Calculated properties

PBEsol gives Au1 Ca1 Ir1 (space group Imma, no. 74) a V/N of 18.9 Å3/atom.
HSE06 predicts that Cd2 O8 Ru3 (space group C2/m, no. 12) (remark: doubtful) has a V/N of 12.0 Å3/atom.
PET-OMat-S (machine-learned potential) predicts that La4Os4AlGa (space group C2) has a V/N of 22.9 Å3/atom.
PET-MAD-S 1.6 (machine-learned potential) gives gallia (space group C2/m, no. 12) a V/N of 11.0 Å3/atom.